Simulation summary

formula & symmetry & case & functional & remark & result \\
\hline
ScSbSeTe$_2$ & R3m & 2D sheet, 2 layers & rev-vdW-DF2 & doubtful & near-Fermi-level density of states (DOS, window half-width ≈ 0.2 eV) 0.215 states/eV per atom \\
Zr3Ga2 & P4/mbm & (100) surface, 7.3 Å film & PBEsol & - & near-Fermi-level density of states (DOS, window half-width ≈ 0.2 eV) 1.416 states/eV per atom \\
titanium & Fm-3m & - & PBE & - & near-Fermi-level density of states (DOS, window half-width ≈ 0.2 eV) 1.718 states/eV per atom; Fermi-surface average of v$_F$ 3.392 10⁵ m/s \\
WAl$_2$ & Cmmm & - & LDA & - & near-Fermi-level density of states (DOS, window half-width ≈ 0.2 eV) 0.576 states/eV per atom \\